rVV10 predicts that substitutional ruthenium on the tellurium site (RuTe) in InSiTe3 (P-31m, #162) (5.56% Ru doping) has a calculated HOMO-LUMO gap of 0.000 eV.

PBEsol gives the (110) surface of Mg3HfNi4 (P4/mmm) (10.9 Å film) a surface energy σ of 1.5 J/m^2.

r2SCAN+rVV10 gives ZnCd4S4Te (Imm2, #44) a CBM effective mass of 0.14 mₑ.

OFR2 predicts that Lu4B3C4 (P2/m, #10) has an electronic DOS in a window of about ±0.4 eV centered on the Fermi energy of 0.214 states/eV per atom.